- TiMoRu₂As₂ (P4̄m2, no. 115): HSE06 hybrid DFT calculated direct band gap 1.55 eV
- KH₄ClF₄ (C2, no. 5): r²SCAN+rVV10 calculated direct band gap 6.85 eV
- LiSnAs (Pca2₁, no. 29): r2SCAN meta-GGA calculated direct band gap 0.75 eV
- RbNaHfO₃ (Cmcm, no. 63): HSE06 hybrid DFT calculated direct band gap 5.32 eV